Compound	Symmetry	Functional	Result	lab value
NaAg2TaTe4	P-42m	r2SCAN	crystal density 4.92 g/cm³; decomposition energy ΔEd (compound minus competing phases) 17 meV per atom; E_coh 3.41 eV/atom	-
BaB2O3F2	P31m	r2SCAN	crystal density 4.67 g/cm³; decomposition energy ΔEd (compound minus competing phases) 16 meV per atom; E_coh 6.24 eV/atom	-
ScCr2VS6	R-3	r2SCAN+rVV10	crystal density 3.55 g/cm³; decomposition energy ΔEd (compound minus competing phases) 9 meV per atom; E_coh 4.89 eV/atom	-
Ba2SiP4	I-42d	r2SCAN+rVV10	crystal density 3.93 g/cm³; decomposition energy ΔEd (compound minus competing phases) -24 meV per atom; E_coh 4.32 eV/atom	-
NiZnGe	I4/mmm	r2SCAN	crystal density 7.43 g/cm³; decomposition energy ΔEd (compound minus competing phases) 31 meV per atom; E_coh 3.51 eV/atom; density of states at the Fermi level 0.38 per eV per atom	-
Sr2FeTiO6	P4/mmm	r2SCAN	crystal density 5.38 g/cm³; decomposition energy ΔEd (compound minus competing phases) 10 meV per atom; E_coh 5.86 eV/atom; density of states at the Fermi level 0.09 per eV per atom	-
K3ZnP2H	Cm	r2SCAN	crystal density 1.80 g/cm³; decomposition energy ΔEd (compound minus competing phases) 96 meV per atom; E_coh 2.30 eV/atom	-
Na2TlLuO4	P2/m	r2SCAN	crystal density 7.66 g/cm³; decomposition energy ΔEd (compound minus competing phases) 21 meV per atom; E_coh 4.61 eV/atom	-
anti-Th3P4-type La4Sb3	-	r2SCAN	crystal density 6.65 g/cm³; decomposition energy ΔEd (compound minus competing phases) 8 meV per atom; E_coh 4.67 eV/atom; density of states at the Fermi level 1.18 per eV per atom	-
triclinic CaGe2O5	-	PBE	crystal density 4.65 g/cm³; decomposition energy ΔEd (compound minus competing phases) 6 meV per atom; E_coh 5.17 eV/atom	CaGe2O5 (phase not stated): density 4.86 g/cm³
ZnMnF6	R-3	PBE	crystal density 3.81 g/cm³; decomposition energy ΔEd (compound minus competing phases) -63 meV per atom; E_coh 3.83 eV/atom	-
Y2SiCl2	R-3m	r2SCAN+rVV10	crystal density 3.52 g/cm³; decomposition energy ΔEd (compound minus competing phases) -16 meV per atom; E_coh 5.09 eV/atom	-